Simulation summary

* largely disordered Zr3Pt on amorphous Al2O3: r2SCAN meta-GGA (remark: a learned potential made the glass; this method failed its lab check) effective work function (EWF) 3.745 eV
* P3₁12 V₆C₅(0001)/P6₃/mmc Al₅C₃N(0001) stack: r2SCAN+rVV10 (remark: this method failed a lab check: work of separation) ideal work of separation (W_sep) 2.16 J m-2
* Pd(001) in contact with MgWO₄(010) (wolframite structure): r2SCAN+rVV10 with HSE06 band edges n-type SBH 1.37 eV
* P-62m Pd₂Si(11-21)/Cmcm ZrSi₂(010) stack: r2SCAN+rVV10 ideal work of separation (W_sep) 2.90 J m-2, minimum interfacial distance 2.42 angstrom, contact potential across the interface 0.94 eV
* 1L-MoS₂–a-Ta₀.₇Si₀.₃O₂.₃₅ interface: r2SCAN with hybrid band edges (remark: a learned potential made the glass; this method failed its lab check) CBO (Ta₀.₇Si₀.₃O₂.₃₅ relative to MoS₂) 1.301 eV, VBO (barrier for holes) 2.797 eV
* P6/mmm SrPd₅(10-10)/I-4 ZnAl₂Se₄(100) stack: r2SCAN+rVV10 minimum interfacial distance 2.35 angstrom, interface dipole -0.48 eV
* Pt(001) on ZrO2(001) (tetragonal zirconia structure): r2SCAN+rVV10 (remark: this method failed a lab check: a work of adhesion's change between two substrates) separation work 1.32 J m-2, W_adh (upper limit 2 × metal surface energy) 1.32 J m-2, contact angle (CA) 118 degrees
* junction between MgS₀.₅Se₀.₄₃₇₅Te₀.₀₆₂₅ and Zn₀.₈₇₅Mg₀.₁₂₅S₀.₁₈₇₅Se₀.₈₁₂₅, coherently strained to (001)-oriented GaAs: HSE06+SOC electron barrier from MgS₀.₅Se₀.₄₃₇₅Te₀.₀₆₂₅ into Zn₀.₈₇₅Mg₀.₁₂₅S₀.₁₈₇₅Se₀.₈₁₂₅ -0.404 eV, hole barrier from MgS₀.₅Se₀.₄₃₇₅Te₀.₀₆₂₅ into Zn₀.₈₇₅Mg₀.₁₂₅S₀.₁₈₇₅Se₀.₈₁₂₅ -0.381 eV, calculated band gap Eg of MgS₀.₅Se₀.₄₃₇₅Te₀.₀₆₂₅ 3.316 eV, calculated band gap Eg of Zn₀.₈₇₅Mg₀.₁₂₅S₀.₁₈₇₅Se₀.₈₁₂₅ 2.531 eV